ZnCuBa$_3$Sb$_3$ (R3) | r2SCAN with independent particles and HSE06's gap | absorption coefficient at 1550 nm 0.00 per μm
kesterite-type CZGSe | r2SCAN with independent particles and HSE06's gap | absorption coefficient at 1550 nm 0.00 per μm